First-principles data

H-terminated Si(100)-(2×1) (one H per dimer atom), etch step (*Si)2(*SiH)SiH + HCl(g) → (*Si)(*SiH)SiHCl + *SiH (HCl breaking the Si-Si back bond; biaxially strained by -2%), 1.14 nm² surface cell
functional: rev-vdW-DF2//r2SCAN+rVV10
remark: not checked against measurements
adsorption energy before reaction (negative if bound): -0.17 eV
reaction energy (from the separated reactants to the product): -0.13 eV

Si<sub>0.5</sub>Ge<sub>0.5</sub>(100) 2×1 with a single Cl bonded to each dimer atom, etch step Cl2(g) → Cl (held as an anion, near the surface but with no covalent bond to it) + Cl (on the site's own Ge and its neighbour Si), with the surface's Ge-Si (the named bond) parted (the first reaction of Cl2 near the Ge-Si dimer bond of (*Si)2(*SiCl)GeCl), initial bond lengths at one Si site: Si–Cl 2.04 Å, Si–Ge 2.38, 2.39, 2.46 Å, cell area 1.22 nm²
functional: rev-vdW-DF2//r2SCAN+rVV10
remark: not checked against measurements; one random arrangement of the alloy
adsorption energy before reaction (negative if bound): -0.19 eV
reaction energy (from the separated reactants to the product): -0.25 eV

OH-covered a-SiO<sub>2</sub> with 4.1 OH nm⁻², reaction O-H* + SiMe3(OEt) → O-SiMe2(OEt)* + CH4 (first ligand exchange), 1.45 nm² surface cell
functional: rev-vdW-DF2//r2SCAN+rVV10
remark: not checked against measurements; one patch of a glass that a learned potential made
adsorption energy before reaction (negative if bound): -1.04 eV
reaction energy (from the separated reactants to the separated products): -1.59 eV
reaction energy (from the separated reactants to the separated products, at the best site found): -2.09 eV
reaction energy (from the separated reactants to the adsorbed products, before desorption): -1.70 eV
desorption energy of the gaseous product: 0.12 eV

Ge(100)-(2×1):Cl with one Cl on each dimer atom, etch step (*Ge)GeCl3 + H(g) → *Ge• + GeHCl3(g) (H• breaking the last Ge-Ge back bond; once the site has reacted with 2 Cl2), 1.28 nm² surface cell
functional: HSE06-D3(BJ)//r2SCAN+rVV10 with a CCSD(T) cluster correction
remark: not checked against measurements; includes the strain of a crowded layer
adsorption energy before reaction (negative if bound): -0.01 eV

hydroxylated wz-ZnO(0001) with 5.6 bridging OH per nm², reaction O-H* + GaEt3 → O-GaEt2* + C2H6 (first ligand exchange), 1.08 nm² surface cell
functional: HSE06-D3(BJ)//r2SCAN+rVV10
remark: not checked against measurements; the polar slab has an unscreened field
adsorption energy before reaction (negative if bound): -1.85 eV
reaction energy (from the separated reactants to the separated products): -2.32 eV
reaction energy (from the separated reactants to the separated products, at the best site found): -2.45 eV
reaction energy (from the separated reactants to the adsorbed products, before desorption): -2.59 eV
desorption energy of the gaseous product: 0.27 eV

pristine β-Si<sub>3</sub>N<sub>4</sub>(0001), etch step *NH + HF(g) → F (on 1 Si) + *NH-H (HF splitting its H-F bond; once the site has reacted with 1 HF), 1.50 nm² surface cell
functional: RPBE//r2SCAN+rVV10
remark: not checked against measurements; the surface is metastable, as it has a lower form
adsorption energy before reaction (negative if bound): -0.11 eV
reaction energy (from the separated reactants to the product): -2.10 eV

clean Si(001)-(2×1) with one C substituted at the closest like top-layer site that is not bonded to the reaction site, reaction SiH2Cl2(g) → SiHCl2* + H* (dissociative adsorption) at the two atoms of one dimer (bare Si and bare Si), 2.36 nm² surface cell
functional: rev-vdW-DF2//r2SCAN+rVV10
remark: not checked against measurements
adsorption energy before reaction (negative if bound): -0.47 eV
reaction energy (from the separated reactants to the product): -2.28 eV

non-crystalline HfF<sub>4</sub>, ligand transfer F* + Al(CH3)3 → CH3* + AlF(CH3)2, which hands CH3 to a top Hf atom (originally bonded to 6 F), 1.39 nm² surface cell
functional: ωB97M-V//r2SCAN+rVV10
remark: not checked against measurements; one site of one small amorphous model
adsorption energy before reaction (negative if bound): -1.44 eV
reaction energy (from the separated reactants to the separated products): 0.19 eV
reaction energy (from the separated reactants to the adsorbed products, before desorption): -1.62 eV
desorption energy of the gaseous product: 1.81 eV